First-principles data

r2SCAN meta-GGA predicts that the (0001) surface plane of Ti₈AlC₄ (space group P6₃/mmc, No. 194) has a surface energy of 1.97 J/m².